r2SCAN+rVV10 predicts that a (102)-oriented surface of ZrScSe6 in Pm, no. 6 has a surface formation energy of 0.34 J m-2.